First-principles data

According to PBEsol on HSE06 geometries, a substitutional Os impurity at the Ti site in rutile (titania) (charge +1, spin 3/2, about D2h symmetry, nucleus: Ti with 6 O at 1.93 to 2.00 Å, 3.59 Å from the atom with the most spin, mean of 4 alike) (remark: hardly checked against measurements for such a metal) has an isotropic part of the ⁴⁷Ti hyperfine tensor of -1.08 MHz and a ⁴⁷Ti anisotropic hyperfine coupling b (A∥ = a + 2b) of -0.24 MHz.